tetragonal Ba2Pd4AuBi3 intermetallic in P-4m2, #115, 197Au Mössbauer spectrum | r2SCAN+rVV10 | quadrupole splitting (Au): 1.54 mm/s | field gradient Vzz (Au): 14.6 ×10²¹ V/m² | field gradient's asymmetry (Au): 0.00
orthorhombic Sr2PdAuAl4 intermetallic in Amm2, #38, 197Au Mössbauer spectrum | r²SCAN | quadrupole splitting (Au): 1.91 mm/s | field gradient Vzz (Au): 16.4 ×10²¹ V/m² | field gradient's asymmetry (Au): 0.78
Cr2Ru5Ir in Amm2 | r2SCAN + spin-orbit coupling | orbital moments (spins along c, Ir): 0.044 μB | orbital moments (spins along b, Ir): 0.056 μB
Sr2Pd3P3 in Immm, electrons | r2SCAN + spin-orbit coupling (remark: The undoped crystal's own electrons and holes change the coefficient by 10 μV/K or more up to 10²¹ per cm³ at 300 K, up to 10²¹ at 600 K and up to 10²¹ at 900 K, and the second set's often at heavier doping and lower temperature too. Those values hang on the overlap, and on giving electrons and holes the same relaxation time. r2SCAN can close a real gap) | Seebeck coefficient at 300 K (doping 1e+18 per cm³): 0 μV/K | Seebeck coefficient at 300 K (doping 1e+19 per cm³): 0 μV/K | Seebeck coefficient at 300 K (doping 1e+20 per cm³): 0 μV/K | Seebeck coefficient at 300 K (doping 1e+21 per cm³): -1 μV/K
orthorhombic strontium yttrium sulfide (SrY2S4) in Cmcm, #63 | r2SCAN + spin-orbit coupling | undoped Seebeck coefficient (c, 900 K): 173 μV/K
orthorhombic titanium fluoride (TiF4) in Pnma, #62, Nb substituting for Ti, site 4c at 0.07 0.25 0.14 | r2SCAN+rVV10 with HSE06 band edges (remark: further charges may be stable) | transition level below conduction band (+1/0): 0.99 eV
monoclinic potassium magnesium protactinium sulfide (K2MgPaS4) in P2/m, #10 | r2SCAN+rVV10 | formation energy: -1.74 eV per atom
lead fluorobromide (001)/HfPdSn(100) interface | r2SCAN+rVV10 with HSE06 band edges (remark: this method missed its lab check) | conduction offset (film less substrate): -0.25 eV